Calculated properties

r2SCAN meta-GGA predicts that an O atom (bonded to 3 Ga; to 4 Ga without the defect; 2.36 Å from the defect) at an O vacancy (charge 0; the missing O was bonded to 3 Ga; nearest metals Ga at 1.6 Å, Ga at 1.7 Å, Ga at 1.8 Å, Ga at 3.2 Å and Ga at 3.4 Å) in glassy Ga2O3 (remark: such values missed their lab check; a learned potential made the glass) has a ¹⁷O QCC (C_Q) of 2.98 MHz and an asymmetry parameter η of the electric field gradient tensor of 0.50. rev-vdW-DF2 predicts that bond scission in SiH3N(CH3)2* giving SiH2N(CH3)2* + H* on Si-terminated tetragonal WSi2(112) after adsorption of an additional 14.5 Si atoms nm⁻² (1.24 nm² cell) (remark: the search may have missed a lower arrangement of the layer) has a transition-state Si–H bond length for the bond being broken of 1.69 Å, a magnitude of the TS imaginary frequency with the slab atoms held fixed of 561 cm^-1, a net adsorbate charge at the transition state from Bader analysis of -0.37 e and a ZPVE correction to the forward barrier height of -0.11 eV. PBEsol on HSE06 geometries predicts that the Ir_Ti defect in antiferrodistortive TiSrO3 (charge 0, spin 1/2, about C1 symmetry, nucleus: Ir with 6 O at 1.95 to 2.01 Å, part of the defect and with the most spin) (remark: transition-metal guests' couplings missed their lab check; some of the distortion may be the host's own; the orbital term is left out, and may be large; the isotropic part lacks core polarization) has an anisotropic ¹⁹³Ir hyperfine constant b (A∥ = a + 2b) of -18.2 MHz. r2SCAN with HSE06 band edges gives the Sr_Al defect in cubic Al3InAs4 (space group No. 215) (an ordered alloy, in the growth that favours it most, with chemical potentials relative to the elements of -2.57 eV for Sr and -1.15 eV for Al) (remark: not converged with the cell's size; not checked against measurements) an E_form at the VBM (q = -1) of 3.23 eV and a ΔHf (EF = E_VBM + Eg/2) of 2.15 eV. collision-limit rate theory on PW6B95-D3(BJ)//ωB97X-D3(BJ) gives the gas-phase abstraction SiH(N(CH3)2)3 + Br → Si(N(CH3)2)3 + HBr (remark: no saddle was found, and the real rate may be far lower) a base-10 logarithm of an upper limit to the limiting high-pressure rate constant k∞ in cm³ molecule⁻¹ s⁻¹ at 100 °C of -10.8, a base-10 logarithm of an upper limit to the limiting high-pressure rate constant k∞ in cm³ molecule⁻¹ s⁻¹ at 200 °C of -10.1, a base-10 logarithm of an upper limit to the limiting high-pressure rate constant k∞ in cm³ molecule⁻¹ s⁻¹ at 300 °C of -9.8 and a base-10 logarithm of an upper limit to the limiting high-pressure rate constant k∞ in cm³ molecule⁻¹ s⁻¹ at 400 °C of -9.6. PBEsol + transition-state theory with r2SCAN vibrations predicts that the Si vacancy on the Si termination of C11b-phase MoSi2(101) (ideal cut, lowest-energy termination) (remark: the same calculation in r2SCAN missed its lab check on pure metals' adatoms; this ideal face wouldn't be stable in equilibrium) has a log10 of the defect diffusion coefficient in cm²/s at 300 °C perpendicular to [010] of -14.4. rev-vdW-DF2 gives the reaction Ru(C6H6)(tmm)* → Ru(cyclo[CCHCHCHCHCH])(tmm)* + H* on Ru(0001) precovered with 3.1 tmm per nm² (1.59 nm² cell, tmm: trimethylenemethane) (remark: this method missed its lab check on clean surfaces' barriers; the barrier may be too high, as the path starts above the reactants' lowest state) an activation energy (Ea) relative to the adsorbed reactant state of 1.81 eV and an Ea,app (from the gas-phase reactant) of 1.27 eV. r2SCAN meta-GGA predicts that a Ga atom (with a share of the trapped electrons; neighbours O at 1.86, 1.93 and 1.98 Å; nearest metal Ga at 2.44 Å; 1.39 Å from the defect) at an O vacancy with one H 3.0 Å away (charge -1; as H on metal; the missing O was bonded to 3 Ga; the metals nearest to the vacant site are Ga at 1.4 Å, Ga at 1.7 Å, Ga at 2.2 Å, Ga at 3.5 Å and Ga at 3.5 Å) in a-In-Ga-O (cation ratio In:Ga = 1:5) (remark: not checked against measurements; a learned potential made the glass; metals trap two of the electrons, and in HSE06 such forms are almost never as stable as charge +1; includes a lasting rearrangement of the glass; without the cell's charged background, about 0.2 eV higher per unit of positive charge; with the core hole its sign may differ) has an initial-state contribution to the Ga 1s binding energy shift from the average over Ga atoms in the defect-free film of 0.09 eV and a Ga 1s binding energy shift without final-state effects, relative to the same atom in the absence of the defect of -0.23 eV. r2SCAN+rVV10 predicts that the short-circuited Mo(110)/Pca2_1-HfO2(001)/Mo(110) heterostructure (8 cation planes thick, bcc Mo strained to fit the film, abrupt single-domain model, polarization counted from cubic fluorite, with 1 O removed for each outermost cation at its top interface, polarized toward the top interface) (remark: not checked against measurements) has a Φn(top interface) − Φn(stoichiometric top interface) of -1.75 eV. rev-vdW-DF2 gives the band of the bend of OH bonded to two Hf (mixed with the Hf-O stretch of OH bonded to two Hf; the 6th highest in wavenumber of 6 such; one mode per cell) at the reacting site before the step O-H* + O-HfCl3* → (O)2HfCl2* + HCl (earlier: HfCl4 binds at O-H and loses Cl as HCl) on amorphous HfO2 with 6.7 OH per nm² (1.2 nm² cell) (remark: not checked against measurements; one small patch, and a learned potential made the glass) an IR intensity per cell with the field normal to the surface of 20 km/mol. r2SCAN+rVV10 predicts that an O atom (in C3H6O2; bonded to C, and to Si of the surface) of reacted EtCOOH (turned into C4H9O2 (with CH3 from the slab, on Si)) on amorphous SiO2 with 2.1 OSiMe3 and 2.1 OH per nm² (coverage 0.69 per nm²) (remark: one small patch, and a learned potential made the glass; the surface is metastable, as it has a lower form; other products may be lower) has an interatomic distance between bonded O and C atoms of 1.42 Å, an adsorbate–surface O–Si bond length of 1.64 Å and a Δz above the uppermost heavy atom of the adsorbate-free surface of -0.2 Å. HSE06 hybrid DFT predicts that a Mg_Si-P_Si pair in β-Si3N4 (charge +1, spin 1, about C1 symmetry, nucleus: Si with 4 N at 1.71 to 1.74 Å, 1.74 Å from the atom with the most spin) (remark: the isotropic part lacks core polarization) has a ²⁹Si principal hyperfine coupling constant (smallest in magnitude) of 13.7 MHz, a ²⁹Si A-tensor principal component of second-largest magnitude of 13.8 MHz and a largest-magnitude principal component of A(²⁹Si) of 14.3 MHz. BEEF-vdW on rev-vdW-DF2 geometries gives an ordered monolayer of the phosphonic acid C4H11O3P (R-PO(OH)2 → RPO3H* + ½ H2, R = butyl) on bare Nb(110) (4.34 molecules per nm², 1 per cell) (remark: this kind of calculation missed its lab check; such changes were mostly too negative) an overlayer-induced change in work function ΔW of -2.24 eV. harmonic transition-state theory on optB88-vdW//rev-vdW-DF2 predicts that CH4 dissociation to CH3 + H on Rh(211) with 7.5 preadsorbed CH3 per nm² (1.07 nm² cell) (remark: the same calculation in rev-vdW-DF2 missed its lab check on clean surfaces' barriers) has a log10 of the rate constant of the forward reaction in s⁻¹ at 200 °C of -4.1, a log10 of the rate constant of the forward reaction in s⁻¹ at 300 °C of -1.8, a log10 of the rate constant of the forward reaction in s⁻¹ at 400 °C of -0.1, a log10 of the reverse rate coefficient in s⁻¹ per surface site at 300 °C, for unit coverages of the reacting species of 10.3 and a log10 of the reactive sticking probability at 300 °C, assuming no blocking by the layer of -12.9. PW6B95-D3(BJ)//ωB97X-D3(BJ) predicts that the gas-phase insertion MoOCl3 + SiF2 → MoO(SiClF2)Cl2 (remark: the same calculation in ωB97M-V missed its lab check on transition metals' reaction enthalpies) has a ΔrH(298 K) of -161.1 kJ/mol. PBEsol ΔSCF on r2SCAN+rVV10 geometries predicts that a surface O atom (bonded to Zr, and to Si of the adsorbate; accepting an H bond from O; 0.3 Å below the adsorbate-free surface's top heavy atom) beside the adsorbed product of the step O-H* + SiH3(NiPr2) → O-SiH3* + HNiPr2 on hydroxylated monoclinic ZrO2(-111), with 2.3 terminal OH, 2.3 bridging OH and 2.3 H2O per nm² (coverage 0.75 per nm²) (remark: its lab check passed, but had no case like this; the product may have lower forms) has an O 1s BE (vs. E_vac of the adsorbate-free surface, one-point calibration to experiment) of 535.60 eV and an O 1s core-level shift with respect to the substrate line of 0.94 eV. r2SCAN ΔSCF on r2SCAN+rVV10 geometries predicts that a Cl atom (bonded to Mo, and to Ir of the surface; one of 2 alike) of intact adsorbed MoCl5 on Ir(111) with a quarter monolayer of O adsorbed at fcc hollows in a (2×2) pattern (coverage 0.98 per nm²) (remark: not checked against measurements; may be in another magnetic state; at best metastable, as a reacted form is lower; a bond of the surface opens) has a Cl 2p3/2 binding energy shift relative to Cl bonded to H in gas-phase HCl (work function of the adsorbate-free surface added) of -4.20 eV, a Cl 2p3/2 BE shift, initial-state part (adsorbate-free surface WF added, reference: Cl bonded to H in gas-phase HCl) of 0.52 eV and a Cl 2p3/2 BE shift due to final-state effects, referenced to Cl bound to H in HCl vapor (WF of the adsorbate-free surface added to the BE) of -4.72 eV. r2SCAN on HSE06 geometries predicts that a Ca_Al-Ga_Al pair in wurtzite AlN (charge 0, spin 1/2, about C1 symmetry, nucleus: N with 3 Al at 1.88 to 1.90 Å and 1 Ga at 1.91 Å, 2.85 Å from the atom with the most spin) (remark: in a test radical the isotropic part was over 25% off the all-electron value) has an isotropic ¹⁴N hfcc of 4.70 MHz and a dipolar hyperfine coupling T of ¹⁴N (A∥ = A_iso + 2T) of 3.93 MHz. r2SCAN ΔSCF on HSE06 geometries predicts that an O atom (bonded to 1 Ga at 1.84 Å, 1 Zn at 1.96 Å and 1 In at 2.05 Å; 1.5 Å from the defect's centre; 5.9 Å into the amorphous In3GaZn2O8 from the interface) at an O vacancy (charge 0; 6.8 Å into the amorphous In3GaZn2O8 from the interface) in a stack of a-Al2O3 on a-In3GaZn2O8 (remark: atoms' shifts narrowly missed their lab check; one small model of the interface; includes a wider rearrangement of the stack; atoms move off their sites) has an O 1s core-level shift relative to the same atom in the defect-free structure of -0.53 eV. transition-state theory on PBEsol with r2SCAN+rVV10's prefactor predicts that a single gold adatom supported on monolayer SnS2 in the 1T phase (remark: the same calculation in r2SCAN+rVV10 missed its lab check on barriers) has a site-to-site jump frequency per path along the easiest direction at 25 °C of 84 s⁻¹, a site-to-site jump frequency per path along the easiest direction at 100 °C of 13000 s⁻¹, a site-to-site jump frequency per path along the easiest direction at 250 °C of 3.9e+06 s⁻¹ and a site-to-site jump frequency per path along the easiest direction at 400 °C of 9.3e+07 s⁻¹. ωB97M-V/C-PCM//B3LYP-D4 predicts that the aqueous cleavage of the Si-Ge bond of SiH2(GeH3)-GeH3 (a cluster model of SiGe) by HF2⁻ (1 further explicit water, etchant at 1 mol/L, associative path) (remark: this method missed its lab check; a lower path may exist; with so few waters the barrier may be far off; ωB97M-V's barriers for Ge and SiGe are far above those from measured etch rates) has an activation free energy at 25 °C (largest rise from the reactants or any earlier minimum) of 95.6 kJ/mol and a log10 of the reaction rate per bond in 1/s from the Eyring equation at 25 °C with 1 M etchant of -4.0. PBEsol ΔSCF on r2SCAN+rVV10 geometries gives a surface Zn atom (bonded to 2 O, and to Cl of the adsorbate; 0.1 Å above the adsorbate-free surface's top heavy atom) beside the adsorbed product of the step TiCl3* → TiCl2* + Cl* (earlier: TiCl4 dissociates at its bond to Cl) on bare wurtzite ZnO(10-10) (coverage 0.75 per nm²) (remark: its lab check passed, but had no case like this; its calibration, in a metal, may not carry over; the product may have lower forms) a Zn 2p3/2 BE (vs. E_vac of the adsorbate-free surface, one-point calibration to experiment) of 1027.44 eV. harmonic transition-state theory on RPBE//rev-vdW-DF2 predicts that SiH4* → SiH3* + H* on the Ni-terminated (100) surface of δ-Ni2Si (b < a < c setting) with 2.9 PF3/nm² preadsorbed (1.05 nm² cell) has a log10 of the rate constant of the forward reaction in s⁻¹ at 200 °C of 13.0, a log10 of the rate constant of the forward reaction in s⁻¹ at 300 °C of 13.1, a log10 of the rate constant of the forward reaction in s⁻¹ at 400 °C of 13.1 and a log10 of the reactive sticking probability at 300 °C, assuming no blocking by the layer of 0.0. PBE0-D3(BJ)//ωB97X-D3(BJ) gives the gas-phase ligand exchange Ni(Me-amd)2 + BH3 → NiH(Me-amd) + BH2N(C(CH3)(NCH3))(CH3) (Me-amd: N,N'-dimethylacetamidinate) (remark: not checked against measurements; spin-contaminated) an enthalpy of the singlet transition state for step 2 of 2 relative to the separated reactants at 298 K of -99.6 kJ/mol.